DFT results

polar orthorhombic (Pca21) ZrO<sub>2</sub> with Zn on 3.12% of the cation sites and compensating vacancies on 1.56% of the O sites (in-plane lattice fixed to the polar phase's (111) plane at +2% biaxial strain, most stable orientation of this phase, one Zr<sub>31</sub>ZnO<sub>63</sub> special quasirandom structure) was studied in HSE06 on r2SCAN+rVV10 geometries (remark: not checked against measurements), where its highest occupied energy level vs. that of the ferroelectric Pca2_1 film, aligned on the anions equals 0.00 eV and its lowest unoccupied level relative to that of the polar Pca21 film, aligned at the anions equals 0.00 eV. monoclinic P21/c Hf<sub>0.5</sub>Zr<sub>0.5</sub>O<sub>2</sub> doped with 12.5% Ti on the cation sites (in-plane lattice fixed to the polar phase's (001) plane at +2% biaxial strain, most stable orientation of this phase, one Hf<sub>14</sub>Zr<sub>14</sub>Ti<sub>4</sub>O<sub>64</sub> special quasirandom structure) was studied in HSE06 on r2SCAN+rVV10 geometries (remark: not checked against measurements), where its highest occupied energy level vs. that of the ferroelectric Pca2_1 film, aligned on the anions equals 0.11 eV and its lowest unoccupied level relative to that of the polar Pca21 film, aligned at the anions equals 0.05 eV. Within HSE06 on r2SCAN+rVV10 geometries, monoclinic (P21/c) ZrO2 with Ca on 6.25% of the cation sites and compensating vacancies on 3.12% of the O sites (clamped to the polar phase's (001) plane at +2% biaxial strain, in its own lowest orientation, one quasi-random Zr30Ca2O62 cell) (remark: not checked against measurements; the polar phase is strongly distorted) is found to have a highest occupied energy level vs. that of the ferroelectric Pca2_1 film, aligned on the anions of -0.04 eV and a lowest unoccupied level relative to that of the polar Pca21 film, aligned at the anions of -0.36 eV. Within HSE06 on r2SCAN+rVV10 geometries, polar orthorhombic (Pca21) Hf<sub>0.5</sub>Zr<sub>0.5</sub>O<sub>2</sub> with La on 12.5% of the cation sites and compensating vacancies on 3.12% of the O sites (in-plane lattice fixed to the polar phase's (001) plane at 0% biaxial strain, most stable orientation of this phase, one Hf<sub>14</sub>Zr<sub>14</sub>La<sub>4</sub>O<sub>62</sub> special quasirandom structure) (remark: not checked against measurements) is found to have a highest occupied energy level vs. that of the ferroelectric Pca2_1 film, aligned on the anions of 0.00 eV and a lowest unoccupied level relative to that of the polar Pca21 film, aligned at the anions of 0.00 eV. polar orthorhombic (Pca21) Hf0.5Zr0.5O2 with Y on 12.5% of the cation sites and compensating vacancies on 3.12% of the O sites (clamped to the polar phase's (001) plane at -2% biaxial strain, in its own lowest orientation, one quasi-random Hf14Zr14Y4O62 cell) was studied in HSE06 on r2SCAN+rVV10 geometries (remark: not checked against measurements), where its highest occupied energy level vs. that of the ferroelectric Pca2_1 film, aligned on the anions equals -0.09 eV and its lowest unoccupied level relative to that of the polar Pca21 film, aligned at the anions equals -0.16 eV. Within HSE06 on r2SCAN+rVV10 geometries, t-HfO<sub>2</sub>:Al (P42/nmc) with 12.5% Al on the cation sublattice and 3.12% charge-compensating V_O on the O sublattice (in-plane lattice fixed to the polar phase's (001) plane at -2% biaxial strain, most stable orientation of this phase, one Hf<sub>28</sub>Al<sub>4</sub>O<sub>62</sub> special quasirandom structure) (remark: not checked against measurements; a more distorted form of the stress-free polar phase is lower; the tetragonal cell is distorted, and is tetragonal only on average) is found to have a highest occupied energy level vs. that of the ferroelectric Pca2_1 film, aligned on the anions of -0.13 eV and a lowest unoccupied level relative to that of the polar Pca21 film, aligned at the anions of 0.31 eV. the antipolar Pbca phase of Hf<sub>0.5</sub>Zr<sub>0.5</sub>O<sub>2</sub> with Ba substituted on 6.25% of the cation sites and 3.12% of the O sites vacant for charge compensation (in-plane lattice fixed to the polar phase's (111) plane at -2% biaxial strain, most stable orientation of this phase, one Hf<sub>15</sub>Zr<sub>15</sub>Ba<sub>2</sub>O<sub>62</sub> special quasirandom structure) was studied in HSE06 on r2SCAN+rVV10 geometries (remark: not checked against measurements), where its highest occupied energy level vs. that of the ferroelectric Pca2_1 film, aligned on the anions equals -0.12 eV and its lowest unoccupied level relative to that of the polar Pca21 film, aligned at the anions equals 0.06 eV. t-HfO<sub>2</sub>:La (P42/nmc) with 6.25% La on the cation sublattice and 1.56% charge-compensating V_O on the O sublattice (in-plane lattice fixed to the polar phase's (111) plane at 0% biaxial strain, most stable orientation of this phase, one Hf<sub>30</sub>La<sub>2</sub>O<sub>63</sub> special quasirandom structure) was studied in HSE06 on r2SCAN+rVV10 geometries (remark: not checked against measurements; the tetragonal cell is distorted, and is tetragonal only on average), where its highest occupied energy level vs. that of the ferroelectric Pca2_1 film, aligned on the anions equals 0.01 eV and its lowest unoccupied level relative to that of the polar Pca21 film, aligned at the anions equals 0.75 eV. polar orthorhombic (Pca21) ZrO<sub>2</sub> with Sc on 12.5% of the cation sites and compensating vacancies on 3.12% of the O sites (in-plane lattice fixed to the polar phase's (001) plane at -2% biaxial strain, most stable orientation of this phase, one Zr<sub>28</sub>Sc<sub>4</sub>O<sub>62</sub> special quasirandom structure) was studied in HSE06 on r2SCAN+rVV10 geometries (remark: not checked against measurements; the polar phase is strongly distorted), where its highest occupied energy level vs. that of the ferroelectric Pca2_1 film, aligned on the anions equals -0.12 eV and its lowest unoccupied level relative to that of the polar Pca21 film, aligned at the anions equals -0.20 eV. gadolinium-doped o-HfO<sub>2</sub> (Pbcn), dopant content 6.25% of cation sites, compensating oxygen-vacancy content 1.56% of oxygen sites (in-plane lattice fixed to the polar phase's (111) plane at +3% biaxial strain, most stable orientation of this phase, one Hf<sub>30</sub>Gd<sub>2</sub>O<sub>63</sub> special quasirandom structure) was studied in HSE06 on r2SCAN+rVV10 geometries (remark: not checked against measurements; 4f levels left out), where its highest occupied energy level vs. that of the ferroelectric Pca2_1 film, aligned on the anions equals -0.23 eV and its lowest unoccupied level relative to that of the polar Pca21 film, aligned at the anions equals -0.21 eV. tetragonal (P42/nmc) HfO2 with Ba on 6.25% of the cation sites and compensating vacancies on 3.12% of the O sites (clamped to the polar phase's (001) plane at -2% biaxial strain, in its own lowest orientation, one quasi-random Hf30Ba2O62 cell) was studied in HSE06 on r2SCAN+rVV10 geometries (remark: not checked against measurements; the tetragonal cell is distorted, and is tetragonal only on average), where its highest occupied energy level vs. that of the ferroelectric Pca2_1 film, aligned on the anions equals -0.13 eV and its lowest unoccupied level relative to that of the polar Pca21 film, aligned at the anions equals 0.18 eV. Within HSE06 on r2SCAN+rVV10 geometries, HfO<sub>2</sub> in the antipolar Pbca structure, dual-substituted on the cation sublattice with 6.25% Al and 6.25% Ta (in-plane lattice fixed to the polar phase's (001) plane at 0% biaxial strain, most stable orientation of this phase, one Hf<sub>28</sub>Al<sub>2</sub>Ta<sub>2</sub>O<sub>64</sub> special quasirandom structure) (remark: not checked against measurements) is found to have a highest occupied energy level vs. that of the ferroelectric Pca2_1 film, aligned on the anions of -0.04 eV and a lowest unoccupied level relative to that of the polar Pca21 film, aligned at the anions of -0.16 eV.